DFT results

ordered Sn0.75Ge0.25O2 (space group Pmmm, orthorhombic), neutral vacancy on the oxygen sublattice (site 1 of 4), 24-atom simulation cell, with respect to the elemental phases / SCAN (remark: doubtful: it includes the strain energy of another functional's geometry) / defect formation energy: 4.68 eV
ordered MoS1.5Se0.5 (space group R3m, rhombohedral), neutral sulfur-on-selenium antisite (site 1 of 2), 36-atom simulation cell, with respect to the elemental phases / r²SCAN+D3(BJ)+SOC (remark: doubtful: it includes the strain energy of another functional's geometry) / defect formation energy: -0.55 eV
Ca2Cu3Ge4Zn (space group P-4m2, tetragonal), neutral vacancy on the germanium sublattice (site 3 of 3), 30-atom simulation cell, with respect to the elemental phases / BEEF-vdW (remark: doubtful: it includes the strain energy of another functional's geometry) / defect formation energy: 1.46 eV
IrMnNiV (space group Pmmm, orthorhombic), neutral vacancy on the nickel sublattice, 32-atom simulation cell, with respect to the elemental phases / DFT (r2SCAN) (remark: doubtful) / defect formation energy: 2.22 eV
ordered Si0.5Ge0.5 (space group P1, triclinic), neutral vacancy on the germanium sublattice (site 2 of 7), Ge-rich case, periodic cell with 28 atoms / DFT-PBEsol (remark: doubtful: a label or description may not fit the structure that was computed) / defect formation energy: 2.86 eV
BaPtBiO6 (space group P312), neutral O interstitial, 27-atom cell, from the pure elements / r²SCAN+D3(BJ)-ATM / defect formation energy: 0.60 eV
Al2GaInN4 (space group P-42c, tetragonal), neutral vacancy on the gallium sublattice, 32-atom simulation cell, with respect to the elemental phases / DFT-PBEsol / defect formation energy: 7.33 eV
AgMo6Se8 (space group R-3, rhombohedral), neutral vacancy on the selenium sublattice (next to 1 Ag and 3 Mo), 30-atom simulation cell, with respect to the elemental phases / PET-MAD-S 1.6 (machine-learned potential) / defect formation energy: 1.80 eV